Q: What does r²SCAN-D4/SMD//B3LYP-D4 give for the aqueous cleavage of the Si-O bond of Si(OH)F2-OH by HF with HCl (3 further explicit waters, etchant at 1 mol/L, its parts already together, associative path) (remark: this method missed its lab check)?
A: The Gibbs energy of the product complex relative to the separated reactants (25 °C) is 1.4 kJ/mol.

Task: estimate the ωB97M-V/C-PCM//B3LYP-D4 result for the aqueous cleavage of the Ge-Si bond of Ge(OH)2-Si on an edge of a ten-atom cage cut from silicon and capped with H, as on a (100) face, with Si elsewhere (a cluster model of SiGe) by HF2⁻ (extra explicit waters: 3, etchant: 1 M, mechanism: associative) (remark: this method missed its lab check).
Answer: Gibbs energy of the product complex relative to the separated reactants (25 °C) 8.4 kJ/mol

Task: estimate the ωB97M-V/SMD//B3LYP-D4 result for aqueous hydrolysis of the Si–O bond in the Al silicate model cluster Si(OH)3-OAl(OH)2(H2O) with the assistance of H3PO4 (extra explicit waters: 3, etchant: 1 M, mechanism: associative) (remark: this method missed its lab check; includes the metal's uptake of water; the metal may hold too few waters; forms with a further bridge, which can be much lower, were left out).
Answer: Gibbs energy of the product complex relative to the separated reactants (25 °C) -8.4 kJ/mol

Q: What does ωB97M-V/SMD//B3LYP-D4 give for the aqueous cleavage of the Si-H bond of SiH2(NH2)-H (a cluster model of hydrogen-rich nitride or polysilazane) by HF (3 further explicit waters, etchant at 1 mol/L, associative path) (remark: this method missed its lab check)?
A: The Gibbs energy of the product complex relative to the separated reactants (25 °C) is -127.3 kJ/mol.

Task: estimate the LC-ωPBE-D3(BJ)/SMD//B3LYP-D4 result for the aqueous reaction in which F⁻ breaks the Ge-Ge bond of the Ge model cluster Ge(GeH3)(OH)2-GeH3 (extra explicit waters: 4, etchant: 1 M, mechanism: associative) (remark: this method missed its lab check).
Answer: Gibbs energy of the product complex relative to the separated reactants (25 °C) 47.3 kJ/mol

Q: What does LC-ωPBE-D3(BJ)/SMD//B3LYP-D4 give for the Si–O bond-breaking reaction of the SiO2 model cluster Si(OH)F2-OSi(OH)3 with HF and HCl in water (1 M pre-complexed etchant, +3 explicit H2O, associative route) (remark: this method missed its lab check)?
A: The Gibbs energy of the product complex relative to the separated reactants (25 °C) is 22.9 kJ/mol.

Task: estimate the ωB97M-V/C-PCM//B3LYP-D4 result for Si–N bond cleavage by aqueous HF2⁻ in the silicon nitride cluster model Si(OH)3-NHSiH3 (extra explicit waters: 2, etchant: 1 M, mechanism: associative) (remark: this method missed its lab check).
Answer: Gibbs energy of the product complex relative to the separated reactants (25 °C) -28.1 kJ/mol

Task: estimate the LC-ωPBE-D3(BJ)/SMD//B3LYP-D4 result for the aqueous In(OH)2(H2O)-PH2 + HF reaction (In–P cleavage, InP cluster model) (pathway with the entering group first bound to the metal, at 1 M etchant with 4 more explicit waters) (remark: this method missed its lab check; includes the metal's uptake of water; the metal may hold too few waters).
Answer: Gibbs energy of the product complex relative to the separated reactants (25 °C) -7.0 kJ/mol

Task: estimate the PBE0-D3(BJ)/SMD//B3LYP-D4 result for the aqueous cleavage of the Si-O bond of Si(OH)2F-OSi(OH)3 (a cluster model of SiO2) by acid hydrolysis with H3O⁺ (4 further explicit waters, etchant at 1 mol/L, associative path) (remark: this method missed its lab check; probably too high, as the hydronium must stay beside the bond).
Answer: Gibbs energy of the product complex relative to the separated reactants (25 °C) 34.6 kJ/mol

Q: What does LC-ωPBE-D3(BJ)/SMD//B3LYP-D4 give for Ti–N bond cleavage in Ti(OH)3-NHTi(OH)3 (a cluster model of an oxidized titanium nitride surface) by H2SO4 in aqueous solution (pathway with the new ligand coordinating to the metal first, 3 additional explicit waters, preformed etchant complex at 1 mol/L) (remark: this method missed its lab check; includes the metal's uptake of water; the metal may hold too few waters; forms with a further bridge, which can be much lower, were left out)?
A: The Gibbs energy of the product complex relative to the separated reactants (25 °C) is -151.7 kJ/mol.

Q: What does PBE0-D3(BJ)/SMD//B3LYP-D4 give for the Y-O bond-breaking reaction in wet etching of Y silicate by aqueous HCl (cluster model Y(OH)2(H2O)-OSi(OH)3) (pathway with the new ligand coordinating to the metal first, 3 additional explicit waters, preformed etchant complex at 1 mol/L) (remark: this method missed its lab check; includes the metal's uptake of water; the metal may hold too few waters; forms with a further bridge, which can be much lower, were left out)?
A: The Gibbs energy of the product complex relative to the separated reactants (25 °C) is -79.9 kJ/mol.

Q: What does PBE0-D3(BJ)/SMD//B3LYP-D4 give for the aqueous cleavage of the Zn-O bond of Zn(OH)(H2O)2-OIn(OH)2(H2O) (a cluster model of an oxide of In, Ga, Zn or Sn, such as IGZO or ITO) by acid hydrolysis with H3O⁺ (3 further explicit waters, etchant at 1 mol/L, hydrolysis) (remark: this method missed its lab check; includes the metal's uptake of water; the metal may hold too few waters; forms with a further bridge, which can be much lower, were left out)?
A: The Gibbs energy of the product complex relative to the separated reactants (25 °C) is -25.1 kJ/mol.